First-principles data

Task: estimate the LAK on r²SCAN geometries result for a Zn atom (bonded to 4 O; 3.45 Å from the defect) at an O vacancy holding one H (charge -1; as H on metal; the missing O was bonded to 2 Ga and 1 Zn; nearest metals Ga at 1.7 Å, Zn at 1.9 Å, Ga at 2.5 Å, Zn at 3.2 Å and Ga at 3.3 Å) in amorphous 1:3:6 indium-gallium-zinc oxide (remark: such values missed their lab check; a learned potential made the glass; it may ionize in a larger cell; metals trap two of the electrons, and in HSE06 such forms are almost never as stable as charge +1).
Answer: quadrupole coupling C_Q of ⁶⁷Zn 13.4 MHz

Task: estimate the ωB97M-V/SMD//B3LYP-D4 result for INT1 of neutral hydrolysis of the Si-N bond in the Si₃N₄ cluster model SiF₃-NHSi(NH₂)₃ in water (3 further explicit waters, in pure water, associative path; at this point: adduct).
Answer: Si-N Wiberg bond order (bond to the leaving group) 0.79, intrinsic atomic orbital charge on the central Si 1.97 e, intrinsic atomic orbital charge on the leaving N -1.20 e and Si-O Wiberg bond order (new bond) 0.46

Task: estimate the DFT-r2SCAN result for Os [P63/mmc] (in tension along [2-1-10], other stresses relaxed).
Answer: Young's modulus (at small strain) 687 GPa

Q: What does LAK ΔSCF on r²SCAN geometries give for an In atom (neighbours O at 2.05, 2.08, 2.13, 2.22, 2.33 and 2.40 Å; nearest metal Ga at 3.06 Å) in amorphous 1:4:1 indium-gallium-zinc oxide (defect-free, melt-quenched sample 5) (remark: not checked against measurements; a learned potential made the glass)?
A: The core-level In 3d binding-energy shift (relative to its element's mean in the defect-free film) is 0.13 eV.

Task: estimate the HSE06 on r²SCAN+rVV10 geometries result for wurtzite AlN with Mg and Hf substituting for 25% and 25% of all cations, respectively, and confined to every second (0001) plane (σ = 0, Al₂₄Mg₁₂Hf₁₂N₄₈ cell, uniform +P → layered hexagonal → −P switching).
Answer: calculated band gap (at the transition state) 2.97 eV

Q: What does DFT-r2SCAN give for an In atom (neighbours O at 2.04, 2.07, 2.08, 2.29 and 2.35 Å; nearest metal Zn at 3.09 Å; 2.56 Å from the defect) at an O vacancy (charge +2; the missing O was bonded to 2 In and 2 Zn; nearest metals In at 2.1 Å, Zn at 2.4 Å, In at 2.6 Å, Zn at 2.8 Å and Zn at 2.8 Å) in amorphous 5:1:3 indium-gallium-zinc oxide (remark: not checked against measurements; a learned potential made the glass; includes a lasting rearrangement of the glass; without the cell's charged background, about 0.2 eV higher per unit of positive charge; with the core hole its sign may differ)?
A: The initial-state In 1s binding-energy shift (relative to its element's mean in the defect-free film) is -0.01 eV and the initial-state In 1s binding-energy shift (relative to the same atom without the defect) is 0.40 eV.

Task: estimate the binary-encounter-Bethe (BEB) theory on G0W0 levels//ωB97X-D3(BJ) result for gaseous IrCl3(OH) (name: trichloro(hydroxo)iridium) (remark: not checked against measurements).
Answer: total electron-impact ionization cross section at 12 eV 0.311 Å², total electron-impact ionization cross section at 15 eV 2.41 Å², total electron-impact ionization cross section at 20 eV 6.58 Å², total electron-impact ionization cross section at 30 eV 12.2 Å², total electron-impact ionization cross section at 50 eV 16.8 Å² and total electron-impact ionization cross section at 70 eV 17.7 Å²

Task: estimate the r²SCAN+rVV10 result for the reaction Cl(g) → Cl(surface) on initially bare Pd(100), after adsorbing 9.9 Cl per nm² (1.21 nm² cell) (remark: this method missed its lab check; its electronic state is in doubt; r2SCAN+rVV10's magnetism here may be an artefact).
Answer: mean reaction energy (from zero up to this coverage) -2.98 eV

Task: estimate the r²SCAN with HSE06 band edges result for As on Y's site in YAG (Y3Al5O12) [Ia-3d].
Answer: lowest stable charge -2 e

Task: estimate the DFT-PBEsol result for the band of the O-H stretch of weakly hydrogen-bonded OH bonded to Si and Sn (one mode per cell) at the reacting site after the step Sn-O-H* + HfCl4 → Sn-O-HfCl3* + HCl (earlier: SnCl4 binds at O-H and loses Cl as HCl, then H2O replaces the grafted group's Cl with OH, releasing HCl (three times)) on Q³ α-cristobalite SiO₂(101) surface (4.9 SiOH nm⁻²) (1.6 nm² supercell) (remark: such values missed their lab check in r2SCAN+rVV10; the product may have lower forms).
Answer: harmonic wavenumber 3322 cm-1

Q: What does DD-PBE0 give for interstitial O₂ in amorphous In-Zn-O (In:Zn = 2:1) (remark: a learned potential made the glass; not checked against measurements, and a related check on crystals missed)?
A: The standard deviation over sites beside voids of the effective correlation energy U is 0.42 eV.

Q: What does r²SCAN+rVV10 give for the reaction H2O → OH* + H* (dissociative adsorption) on bare Ni(111) (0.83 nm² cell) (remark: not checked against measurements)?
A: The adsorption energy before reaction (negative if bound) is -0.59 eV and the reaction energy (from the separated reactants to the product) is -1.24 eV.

Task: estimate the rev-vdW-DF2 result for S substituting for Se beside an empty Se site in the other Se sublayer of an unsupported 2H-WSe₂ monolayer (remark: a lower bound, as the guest's own compounds aren't counted; not checked against measurements).
Answer: formation energy when neutral (W-rich, with S from α-S) 0.62 eV and formation energy when neutral (Se-rich, with S from α-S) 2.10 eV

Q: What does PBEsol on HSE06 geometries give for Al on Si's site next to Si on Hf's site in HfSiO4 [I41/amd] (charge 0, spin 1/2, about C1 symmetry, nucleus: Hf with 8 O at 2.10 to 2.43 Å, 3.54 Å from the atom with the most spin) (remark: a lower, rearranged state exists; the isotropic part lacks core polarization)?
A: The isotropic ¹⁷⁷Hf hyperfine coupling a is -8.20 MHz and the axial ¹⁷⁷Hf hyperfine coupling b (A∥ = a + 2b) is 0.45 MHz.

Task: estimate the r²SCAN molecular dynamics result for the C recoil in SiC [P6₃mc, #186] (4H polytype, PKA on one of the inequivalent sites with 4 Si nearest neighbors, 192-atom supercell at 0 K, recoil along [0.45 0.55 -1 0.12], 26° from the direction to a bonded neighbor, impact parameter 0.8 Å with the C atom 3.0 Å ahead, single trajectory at a PKA energy of 51.4 eV).
Answer: distance of the struck atom from its site (at 2.35 fs) 0.66 Å, distance of the struck atom from its site (at 3.16 fs) 0.86 Å, distance of the struck atom from its site (at 4.93 fs) 1.21 Å, distance of the struck atom from its site (at 7.04 fs) 1.57 Å, distance of the struck atom from its site (at 10.71 fs) 2.23 Å and distance of the struck atom from its site (at 15.98 fs) 2.68 Å

Task: estimate the DFT-r2SCAN result for an O atom (bonded to 1 In, 1 Ga and 1 Zn; 3.30 Å from the defect) at an O vacancy (charge 0; the missing O was bonded to 1 In, 1 Ga and 2 Zn; nearest metals Ga at 1.3 Å, Zn at 1.8 Å, Zn at 1.9 Å, In at 2.4 Å and In at 3.3 Å) in amorphous 2:3:1 indium-gallium-zinc oxide (remark: not checked against measurements; a learned potential made the glass; with the core hole its sign may differ).
Answer: initial-state O 1s binding-energy shift (relative to its element's mean in the defect-free film) -0.04 eV and initial-state O 1s binding-energy shift (relative to the same atom without the defect) -0.01 eV

Q: What does r²SCAN+rVV10 give for the reaction O-H* + HfCp(NMe2)3 → O-Hf(C5H5)(NMe2)2* + HNMe2 (first ligand exchange) on a-HfO₂ slab with a surface OH concentration of 6.7 per nm² (1.19 nm² surface cell) (remark: one patch of a glass that a learned potential made)?
A: The highest occupied level of the slab (before the step, relative to vacuum) is -5.68 eV, the lowest unoccupied level of the slab (before the step, relative to vacuum) is -1.43 eV, the highest occupied level of the slab (after the step, with any gaseous product gone, relative to vacuum) is -4.52 eV and the lowest unoccupied level of the slab (after the step, with any gaseous product gone, relative to vacuum) is -1.83 eV.

Task: estimate the ωB97X-D3(BJ) result for the transition state for the gas-phase protolysis reaction RuOClF₃ + HCl → RuOCl₂F₂ + HF (on the singlet potential energy surface).
Answer: Ru-F distance (breaking bond) 2.00 Å, Ru-F Mayer bond order (breaking bond) 0.54, H-Cl distance (breaking bond) 1.42 Å, H-Cl Mayer bond order (breaking bond) 0.66, Ru-Cl distance (forming bond) 2.55 Å and Ru-Cl Mayer bond order (forming bond) 0.56

Q: What does r²SCAN+rVV10 give for the reaction Fe(CH3)3* → Fe vacancy + Fe(CH3)3(g) at a top Fe atom (originally bonded to 5 F) on fivefold-coordinated site on FeF₃(01-12) (surface unit cell of 1.33 nm²) (remark: not checked against measurements; a state may be metastable; its electronic state is in doubt)?
A: The desorption energy of the etch product is 3.82 eV.

Q: What does ωB97X-D3(BJ) give for the reactant complex of the gas-phase protolysis Cu(hfac)(vtms) + H2O2 → Cu(vtms)(OOH) + Hhfac (singlet; Hhfac: hexafluoroacetylacetone (enol), hfac: hexafluoroacetylacetonate, vtms: vinyltrimethylsilane, SiC5H12)?
A: The entropy at 298 K and 1 bar relative to the separated reactants is -153.6 J/(mol K) and the total Hirshfeld charge on the first reactant's atoms is -0.01 e.

Q: What does r²SCAN+rVV10//rev-vdW-DF2 give for CHOH/Ir(111) precovered with hfac at a density of 1.9 nm⁻² (1.61 nm² cell, hfac: hexafluoroacetylacetonate) (remark: the same calculation in rev-vdW-DF2 missed its lab check on clean surfaces)?
A: The formation energy (against CH4(g), H2O(g) and H2(g)) is 0.75 eV.

Q: What does transition-state theory on RPBE give for a single Zn adatom on TiN(111), with a full layer of F in the places of the next N (remark: the same calculation in r2SCAN+rVV10 missed its lab check on barriers; a barrier under about 0.01 eV isn't resolved; an idealized termination; the prefactor is assumed, and may be tenfold off; only a scale, as the barrier is under 3 kT)?
A: The rate per path of hopping in the easiest direction (25 °C) is 4.6e+12 s⁻¹, the rate per path of hopping in the easiest direction (100 °C) is 6.1e+12 s⁻¹, the rate per path of hopping in the easiest direction (250 °C) is 9.1e+12 s⁻¹ and the rate per path of hopping in the easiest direction (400 °C) is 1.2e+13 s⁻¹.

Q: What does DFT-HSE06 give for a complex of a fluorine substitutional on oxygen and a missing oxygen atom in zircon-type ZrSiO₄ (charge -2, spin 1/2, about Cs symmetry, nucleus: O with 1 Si at 1.73 Å and 2 Zr at 2.10 to 2.23 Å, 3.89 Å from the atom with the most spin, mean of 2 alike)?
A: The net p spin on the atom (in its PAW sphere) is 0.003 electrons.

Q: What does DFT-PBEsol give for Mn substituting for Si at the coincidence interface of tetragonal MoSi2(110) with N-terminated TiN(111) (one solute atom per 0.71 nm², matched at 4:9 surface cells, rotated by 0.1°, TiN strained by 0.9% and 0.6%) (remark: the same calculation in r2SCAN missed its lab check; an idealized interface, with no sites tried inside the TiN; the host has moments that may be an artifact; the fracture surfaces are metastable)?
A: The Rice-Wang change in the work of separation per solute atom (negative if embrittling) (solute on the TiN fracture surface) is -0.88 eV.